r2SCAN, for the best-conducting or the mean polarisation run on Heusler YAu2In finished: energy of the lowest plasmon for the best-conducting or the mean polarisation = 12.13 eV
r2SCAN, for the best-conducting or the mean polarisation run on BaSrSi4 (P6/mmm) finished: energy of the lowest plasmon for the best-conducting or the mean polarisation = 2.43 eV
r2SCAN, for the best-conducting or the mean polarisation run on CaAu (Pnma) (remark: above a zero of ε1 at 2.84 eV that is too damped to count) finished: energy of the lowest plasmon for the best-conducting or the mean polarisation = 7.98 eV
r2SCAN+rVV10, for the best-conducting or the mean polarisation run on LuCd2 (P6/mmm) finished: energy of the lowest plasmon for the best-conducting or the mean polarisation = 5.30 eV
r2SCAN, for the best-conducting or the mean polarisation run on Sn2TaS2 (R3m) finished: energy of the lowest plasmon for the best-conducting or the mean polarisation = 4.84 eV
PBEsol, for the best-conducting or the mean polarisation run on CaAuZnP2 (P3m1), wavelength: 633, thickness: 10 finished: energy of the lowest plasmon for the best-conducting or the mean polarisation = 15.26 eV
r2SCAN, for the best-conducting or the mean polarisation run on Sr2PdSiC6 (P-6m2) finished: energy of the lowest plasmon for the best-conducting or the mean polarisation = 16.61 eV
r2SCAN+rVV10, for the best-conducting or the mean polarisation run on Na2BaMgP (P4/nmm) finished: energy of the lowest plasmon for the best-conducting or the mean polarisation = 9.61 eV
PBEsol, for the best-conducting or the mean polarisation run on MgPtGe (Pnma), wavelength: 633, thickness: 10 (remark: above a zero of ε1 at 3.03 eV that is too damped to count) finished: energy of the lowest plasmon for the best-conducting or the mean polarisation = 15.92 eV
PBEsol, for the best-conducting or the mean polarisation run on LuPtZn (Pnma), wavelength: 633, thickness: 10 (remark: above a zero of ε1 at 3.24 eV that is too damped to count) finished: energy of the lowest plasmon for the best-conducting or the mean polarisation = 14.26 eV
r2SCAN, for the best-conducting or the mean polarisation run on Li3Cu2P2 (P-4m2) finished: energy of the lowest plasmon for the best-conducting or the mean polarisation = 1.82 eV
r2SCAN, for the best-conducting or the mean polarisation run on LiInGa (Pnma) (remark: above a zero of ε1 at 1.07 eV that is too damped to count) finished: energy of the lowest plasmon for the best-conducting or the mean polarisation = 12.22 eV
r2SCAN, for the best-conducting or the mean polarisation run on B2 NiZn finished: energy of the lowest plasmon for the best-conducting or the mean polarisation = 14.08 eV
PBEsol, for the best-conducting or the mean polarisation run on MgCuGa (P63/mmc), wavelength: 250, thickness: 10 finished: energy of the lowest plasmon for the best-conducting or the mean polarisation = 13.47 eV
PBEsol, for the best-conducting or the mean polarisation run on AgO (P42/mmc), wavelength: 633, thickness: 200 finished: energy of the lowest plasmon for the best-conducting or the mean polarisation = 1.58 eV
r2SCAN+rVV10, for the best-conducting or the mean polarisation run on Li2La2Ge3 (Cmcm), wavelength: 633, thickness: 10 finished: energy of the lowest plasmon for the best-conducting or the mean polarisation = 13.56 eV
r2SCAN, for the best-conducting or the mean polarisation run on YSbTe (P4/nmm) (remark: above a zero of ε1 at 2.01 eV that is too damped to count) finished: energy of the lowest plasmon for the best-conducting or the mean polarisation = 16.34 eV
r2SCAN, for the best-conducting or the mean polarisation run on NbSiP (P4/nmm) finished: energy of the lowest plasmon for the best-conducting or the mean polarisation = 20.71 eV
r2SCAN, for the best-conducting or the mean polarisation run on Dy2Sc3S6 (P-31c) (remark: above a zero of ε1 at 1.84 eV that is too damped to count) finished: energy of the lowest plasmon for the best-conducting or the mean polarisation = 18.75 eV
PBEsol, for the best-conducting or the mean polarisation run on CaNi2Al2 (I4/mmm), wavelength: 555, thickness: 10 finished: energy of the lowest plasmon for the best-conducting or the mean polarisation = 13.69 eV
r2SCAN, for the best-conducting or the mean polarisation run on YNbP (Pnma) (remark: above a zero of ε1 at 0.55 eV that is too damped to count) finished: energy of the lowest plasmon for the best-conducting or the mean polarisation = 17.88 eV
r2SCAN+rVV10, for the best-conducting or the mean polarisation run on CaMgCu (Pnma) finished: energy of the lowest plasmon for the best-conducting or the mean polarisation = 10.92 eV
r2SCAN, for the best-conducting or the mean polarisation run on ordered Sr0.5Ca0.5Tl2In (I4/mmm) finished: energy of the lowest plasmon for the best-conducting or the mean polarisation = 10.65 eV
PBEsol, for the best-conducting or the mean polarisation run on LiPdCd2 (Fm-3m), wavelength: 633, thickness: 10 (remark: above a zero of ε1 at 5.44 eV that is too damped to count) finished: energy of the lowest plasmon for the best-conducting or the mean polarisation = 10.62 eV
r2SCAN, for the best-conducting or the mean polarisation run on Li3Sn (Fm-3m) finished: energy of the lowest plasmon for the best-conducting or the mean polarisation = 2.13 eV
PBEsol, for the best-conducting or the mean polarisation run on MgAuCd (I4mm), wavelength: 350, thickness: 10 finished: energy of the lowest plasmon for the best-conducting or the mean polarisation = 8.66 eV
r2SCAN, for the best-conducting or the mean polarisation run on Li15Cu8Sn6 (P-3) (remark: above a zero of ε1 at 2.67 eV that is too damped to count) finished: energy of the lowest plasmon for the best-conducting or the mean polarisation = 12.30 eV
r2SCAN+rVV10, for the best-conducting or the mean polarisation run on K2PtSn2 (Cmmm) finished: energy of the lowest plasmon for the best-conducting or the mean polarisation = 9.49 eV
r2SCAN, for the best-conducting or the mean polarisation run on Ta2Nb3 (I4/mmm) finished: energy of the lowest plasmon for the best-conducting or the mean polarisation = 13.60 eV
r2SCAN, for the best-conducting or the mean polarisation run on BaPd2P2 (P4/mmm) (remark: above a zero of ε1 at 1.94 eV that is too damped to count) finished: energy of the lowest plasmon for the best-conducting or the mean polarisation = 12.58 eV
r2SCAN+rVV10, for the best-conducting or the mean polarisation run on ordered Zr0.5Ti1.5CF2 (Pm) finished: energy of the lowest plasmon for the best-conducting or the mean polarisation = 11.21 eV
r2SCAN, for the best-conducting or the mean polarisation run on Ta4N5 (I4/m) finished: energy of the lowest plasmon for the best-conducting or the mean polarisation = 17.84 eV